Simulation summary

When L12 CrNi3 in Pm-3m (+2% uniaxial strain along [001]) is calculated with DFT (PBEsol), the lowest zone-center optical phonon frequency (negative if imaginary) is 209.5 cm-1.